Computed values

| formula | case | functional | remark | partial charge of the reacting W atom at the transition state from Bader analysis [e] | partial charge of the reacting Hf atom at the transition state from Bader analysis [e] | partial charge of the reacting N atom at the transition state from Bader analysis [e] |
|---|---|---|---|---|---|---|
| bare tungsten(110) | reaction Hf(NEtMe)4 → Hf(NEtMe)3* + NEtMe* (Hf(NEtMe)4 = tetrakis(ethylmethylamido)hafnium) at a full inhibitor layer of (dimethylamino)trimethylsilane (bound by SiMe3(NMe2) → SiC5H14N* + ½ H2; 2.0 per nm²), 1.48 nm² surface unit cell | r2SCAN+rVV10 | the inhibitors move aside, over an unknown barrier | 0.31 | 2.35 | -1.17 |